PBEsol predicts that AuCuO6V2 [R3, No. 146] (remark: doubtful: it relaxed to a cell whose proportions differ from the given one's by over 8%) has a volume of 11 Å³/atom.
PBEsol gives Ag2CdSe4Sn [I-42m, No. 121] a volume of 27 Å³/atom.
r²SCAN predicts that BeHgMnTe3 [Imm2, No. 44] (remark: not the ground state) has a volume of 30 Å³/atom.
PET-MAD-S 1.6+D3(BJ) (machine-learned potential) predicts that Bi2ClISe2 [Cm, No. 8] has a volume of 33 Å³/atom.
revTPSS gives RuTa3 [P4/mmm, No. 123] a volume of 17 Å³/atom.
PBEsol gives monoclinic AlNbO4 a volume of 12 Å³/atom.
r²SCAN gives Ba3Mg2As4 [C2/m] (at 1.5 GPa) a volume of 29 Å³/atom.
PET-OMAD-S (machine-learned potential) gives InNSc2Y [P4/mmm, No. 123] (+0.75% uniaxial strain along [110]) a volume of 19 Å³/atom.
mBEEF gives InSc2Zr [P4/mmm, No. 123] (+1% biaxial strain in the (001) plane) a volume of 23 Å³/atom.
r²SCAN+SOC gives BeCu2S3SeSi [Cm, No. 8] a volume of 17 Å³/atom.
OFR2 gives Ba2SSe [R3m] a volume of 33 Å³/atom.
HSE06 predicts that Ba2Sr2InGa3Al4 [I4mm] has a volume of 28 Å³/atom.
r²SCAN predicts that Ag2HgS4Sn [I-42m, No. 121] (+0.5% uniaxial strain along [001]) has a volume of 25 Å³/atom.
r²SCAN gives V3Mo [Fm-3m] a volume of 14 Å³/atom.
r²SCAN gives AlBTi3 [Pm-3m, No. 221] a volume of 15 Å³/atom.
LDA predicts that AlRh [P4/mmm, No. 123] has a volume of 13 Å³/atom.
PBEsol predicts that In3P2Sb [Cm, No. 8] has a volume of 28 Å³/atom.
PBEsol predicts that Ge2HfNi2Ti [R3m, No. 160] has a volume of 15 Å³/atom.
rSCAN gives Nb6RuAu [Pm-3] a volume of 17 Å³/atom.
LDA gives Cd2Zn3S2Se3 [Imm2] (-0.75% uniaxial strain along [010]) a volume of 23 Å³/atom.
PBEsol gives HgZn4S4Te [R3m] a volume of 22 Å³/atom.
r²SCAN predicts that LuSbO4 [C2/c] has a volume of 12 Å³/atom.
PBEsol gives O4SiSn [Cmmm, No. 65] (-1% uniaxial strain along [001]) a volume of 10 Å³/atom.
PBEsol predicts that Ca3O7Ti2 [I4/mmm, No. 139] has a volume of 12 Å³/atom.